First-principles data

Crystal, Space group, Case, Functional, Remark, Result
stillwellite (CeSiBO5), P31, -, r²SCAN, the magnetic order is undecided, highest magnetic moment on any atom 0.95 μ_B; saturation magnetization 0.13 T; E(lowest non-FM order) − E(FM) 0.0 meV per magnetic atom
CuHg2BS4, Pmn21, (120) facet, r²SCAN, -, specific surface energy 0.22 J/m²